First-principles data

GFN1-xTB (tight binding) run on Ga₈P₅As₃ in Pm, No. 6, +1.5% biaxial strain in the (100) plane finished: V/N = 23 Å³ per atom
r2SCAN+rVV10 run on Pb₂SeS in P4/mmm, No. 123 finished: V/N = 27 Å³ per atom